{"compound": "MgMn2Zn4O7", "space_group": "No. 160", "system": "on the lattice of MgCd2Zn4O7", "method": "PBEsol+DMFT", "computed VBM–CBM gap [eV]": 1.9}